{"compound": "Sn2SbGaTe5", "space_group": "P3m1, no. 156", "method": "rVV10", "formation energy from the elements [eV/atom]": -0.20}